Crystal	Symmetry	System	Method	Remark	Result
m-zirconium(IV) oxide	-	Li-for-Zr substitution, charge -2, spin 1/2, about C1 symmetry, nucleus: Zr with 7 O at 2.05 to 2.27 Å, 4.77 Å from the atom with the most spin	HSE	this charge is never the stable one	quadrupole coupling eQVzz/h of ⁹¹Zr -25.7 MHz; field-gradient asymmetry η 0.40; net spin on the atom (in its Voronoi cell) 0.001 electrons
HfZrO4	Pc	Sc on Hf's site next to Ta on Hf's site, polar orthorhombic phase, Hf and Zr in alternate (001) planes, charge -1, spin 1/2, about C1 symmetry, nucleus: Zr with 7 O at 2.04 to 2.26 Å, 3.44 Å from the atom with the most spin	r²SCAN on HSE06 geometries	not checked against measurements; the sign means little, as η is near 1	quadrupole coupling eQVzz/h of ⁹¹Zr -18.2 MHz
ferroelectric orthorhombic hafnium(IV) oxide	-	complex of a Zr-for-Hf substitution and the O self-interstitial, charge -1, spin 1/2, about C1 symmetry, nucleus: Zr with 8 O at 2.05 to 2.32 Å, part of the defect, 4.3 Å from the atom with the most spin	DD-PBE0 on HSE06 geometries	this charge is never the stable one; the electron may be partly the host's own	quadrupole coupling eQVzz/h of ⁹¹Zr -20.2 MHz; net spin on the atom (in its Voronoi cell) 0.021 electrons